Simulation summary

[r²SCAN molecular dynamics] initially clean Al(111) with 3.6 F atoms added per nm², recoil ejection of AlF from the surface, 5.645 eV outward normal kick, whole AlF moiety, anchored by 3 Al-Al and 2 Al-F back-bonds, Al 1.57 Å below the highest atom, 0.83 nm² cell, 0 K, 1 trajectory: maximum restoring force on AlF = 3.63 eV/Å, AlF rise at max. force = 0.82 Å, ejection angle from the surface normal as the AlF clears the surface = 48 °, tangential translational energy of the AlF fragment as it breaks free of the surface = 0.23 eV, rotation-vibration kinetic energy of the AlF fragment as it breaks free of the surface = 0.41 eV, substrate kinetic energy as AlF escapes from the surface = 0.62 eV